DFT results

Formula & System & Theory & Remark & Effective coordination number of Lu & Largest displacement of Lu from its ideal site [Å] & Largest displacement of O from its ideal site [Å] & Largest displacement of F from its ideal site [Å] \\
\hline
(Lu + F)-doped rutile TiO$_2$ (16-f.u. cell, 1 Ti replaced with Lu, 1 O replaced with F) & lowest-energy arrangement identified, zero stress, space group Cm (No. 8) & r2SCAN+rVV10 & not checked against measurements; the rutile cell can't hold a distortion that may lower it & 6 & 0.09 & 0.22 & 0.14 \\